Simulation summary

amorphous InGaZnO_x (In/Ga/Zn molar ratio 2/3/1), Ga atom (with a share of the trapped electrons; neighbours O at 1.82, 1.87 and 1.99 Å; nearest metal In at 2.71 Å; 1.54 Å from the defect) at an O vacancy (charge 0; the missing O was bonded to 2 In and 1 Ga; nearest metals Ga at 1.5 Å, In at 1.7 Å, In at 2.5 Å, Ga at 2.8 Å and Zn at 3.1 Å) / LAK ΔSCF on r2SCAN geometries (remark: not checked against measurements; a learned potential made the glass) / ΔEB(Ga 2p) with respect to the pristine-film Ga average -0.21 eV
amorphous In-Ga-Zn oxide (In:Ga:Zn = 1:2:1), Ga atom (with a share of the trapped electrons; neighbours O at 1.90, 1.92 and 1.93 Å; nearest metal Zn at 2.49 Å; 1.69 Å from the defect) at an O vacancy (charge 0; the missing O was bonded to 2 Ga and 1 Zn; nearest metals Zn at 1.6 Å, Ga at 1.7 Å, Ga at 2.3 Å, Ga at 2.8 Å and Zn at 3.7 Å) / r2SCAN ΔSCF (remark: not checked against measurements; a learned potential made the glass) / ΔEB(Ga 2p) with respect to the pristine-film Ga average -0.66 eV
indium gallium oxide (amorphous, 1 In per 5 Ga), Ga atom (with a share of the trapped electrons; neighbours O at 1.96, 2.01, 2.02 and 2.11 Å; nearest metal Ga at 2.45 Å; 3.15 Å from the defect) at interstitial H (charge -1; as a hydroxyl; nearest metals Ga at 2.3 Å, Ga at 2.8 Å, Ga at 2.8 Å, Ga at 2.8 Å and Ga at 3.2 Å) / r2SCAN ΔSCF (remark: not checked against measurements; a learned potential made the glass; the structure isn't a minimum in HSE06; metals trap two of the electrons, and in HSE06 such forms are almost never as stable as charge +1; without the cell's charged background, about 0.2 eV higher per unit of positive charge) / ΔEB(Ga 2p) with respect to the pristine-film Ga average -0.60 eV
amorphous Ga-Zn oxide (Ga:Zn = 2:1), Ga atom (with a share of the trapped electrons; neighbours O at 1.85, 1.94 and 1.99 Å; nearest metal Ga at 2.38 Å; 2.45 Å from the defect) at interstitial H (charge -1; as a hydroxyl; nearest metals Ga at 2.4 Å, Zn at 2.5 Å, Ga at 2.7 Å, Zn at 2.8 Å and Ga at 2.9 Å) / r2SCAN ΔSCF (remark: not checked against measurements; a learned potential made the glass; metals trap two of the electrons; includes a lasting rearrangement of the glass; without the cell's charged background, about 0.2 eV higher per unit of positive charge) / ΔEB(Ga 2p) with respect to the pristine-film Ga average -0.34 eV